monoclinic hafnium oxide, F-vacancy pair (F<sub>O</sub>–V<sub>Hf</sub>) by HSE06 (remark: shallow levels aren't counted) → most negative stable charge state -3 e
α-calcium fluoride, La-Y pair (La<sub>Ca</sub>–Y<sub>Ca</sub>) by HSE06 (remark: the host may rearrange around La_Ca–Y_Ca(-1); shallow levels aren't counted) → most negative stable charge state -1 e
β-silicon nitride, C-P pair (C<sub>N</sub>–P<sub>Si</sub>) by HSE06 (remark: some electrons of C_N–P_Si(-4) may be the host's own; C_N–P_Si(-4) may not be converged; shallow levels aren't counted) → most negative stable charge state -4 e
monoclinic zirconia (space group P2<sub>1</sub>/c), Al-F pair (Al<sub>Zr</sub>–F<sub>i</sub>) by HSE06 (remark: Al_Zr–F_i can rearrange into a lower defect; shallow levels aren't counted) → most negative stable charge state -2 e
monoclinic gallium oxide, Al-O pair (Al<sub>Ga</sub>–O<sub>i</sub>) by HSE06 (remark: shallow levels aren't counted) → most negative stable charge state -2 e
sapphire (alumina), vacancy-H pair (V<sub>Al</sub>–H<sub>i</sub>) by HSE06 (remark: the host may rearrange around v_Al–H_i(-4); v_Al–H_i(-4) may not be converged; shallow levels aren't counted) → most negative stable charge state -4 e
4H-SiC (space group P63mc), F on C's site next to N on C's site by HSE06 (remark: shallow levels aren't counted) → most negative stable charge state -1 e
low quartz (silica), C-Na pair (C<sub>O</sub>–Na<sub>i</sub>) by HSE06 (remark: shallow levels aren't counted) → most negative stable charge state -1 e
ordered Hf<sub>0.5</sub>Zr<sub>0.5</sub>O<sub>2</sub> (space group Pc), Al-Sr pair (Al<sub>Zr</sub>–Sr<sub>Hf</sub>), ordered alloy by HSE06 (remark: shallow levels aren't counted) → most negative stable charge state -3 e